Mn4AlGe (manganese aluminum germanide) (No. 26), tin incorporated on the aluminum sublattice (SnAl), 1 out of 4 by DFT-HSE06 (remark: doubtful: it relaxed to a cell whose proportions differ from the given one's by over 8%) → D(E) averaged from about 0.4 eV below to about 0.4 eV above E_F 0.331 states/eV per atom, spin polarisation near the Fermi level -22.52 %, total magnetic moment per cell 63.83 Bohr magnetons, maximum atom-resolved spin moment 4.212 Bohr magnetons
VPt2S6 (P-3m1) by rVV10 → D(E) averaged from about 0.4 eV below to about 0.4 eV above E_F 0.370 states/eV per atom, spin polarisation near the Fermi level 70.08 %, maximum atom-resolved spin moment 1.223 Bohr magnetons